First-principles data

compound, symmetry, method, remark, energy relative to the composition-weighted average of Sn3Si5 and Si5C3 in their P-43m forms [meV per atom]
Sn2Si5C, P-42m, LDA, doubtful: it includes the strain energy of another functional's geometry, 224.5